Computed values

With rev-vdW-DF2, we obtain for Hf$_{2}$ZrTiS$_{2}$Se$_{6}$ (Cm) (biaxially strained by +1.5% in the (100) plane) a volume of 24 Å³ per atom.